Calculated properties

Formula; Space group; Theory; Average bond length from Nb to its 12 closest atoms [angstrom]
TiNb₂Al₉; C2/m, monoclinic; DFT (r2SCAN); 2.821